Simulation summary

DFT-PBEsol run on Y₂Ni₂Sn (Immm) finished: formation enthalpy = -0.63 eV atom⁻¹